First-principles data

At the CCSD(T)//ωB97X-D3(BJ) level, the electron-induced dipolar dissociation of gaseous SiF2Br2 into Br⁻ and SiF2Br⁺ (remark: not checked against measurements) shows a 0 K thermochemical limit for the reaction of 9.18 eV.

According to transition-state theory with Eckart tunneling on ωB97M-V//ωB97X-D3(BJ), the gas-phase ligand exchange Pt(MeCp)(CH3)3 + BCl3 → Pt(MeCp)(CH3)2Cl + BCl2CH3 (remark: not checked against measurements; part of the path wasn't followed, so the barrier may be higher) has a log10 of the per-collision reaction probability at 100 °C in the high-pressure limit of -16.4, a log10 of the per-collision reaction probability at 200 °C in the high-pressure limit of -14.4, a log10 of the per-collision reaction probability at 300 °C in the high-pressure limit of -13.0 and a log10 of the per-collision reaction probability at 400 °C in the high-pressure limit of -12.1.

At the optB88-vdW//rev-vdW-DF2 level, Al(CH3CH(CH2)CH3)2Cp adsorbed on the Al/Ni-terminated NiAl(110) surface (remark: the same calculation in rev-vdW-DF2 missed its lab check; some starts fell apart, so it may be short-lived) shows a formation energy referenced to the free CpAl(CH3CH(CH2)CH3)2 molecule of -1.21 eV and a formation energy with Al(s), CH4(g) and H2(g) as reference states of 9.45 eV.

At the LAK on r2SCAN geometries level, an O atom (bonded to 1 In and 3 Zn; 2.84 Å from the defect) at an O vacancy holding one H (charge +1; as H on metal; the missing O was bonded to 2 In and 1 Zn; nearest metals Zn at 1.8 Å, In at 2.0 Å, In at 2.3 Å, In at 3.3 Å and Zn at 3.5 Å) in a-InGaZnO (In:Ga:Zn = 2:1:3) (remark: such values missed their lab check; a learned potential made the glass) shows a ¹⁷O quadrupolar coupling constant C_Q of -2.04 MHz.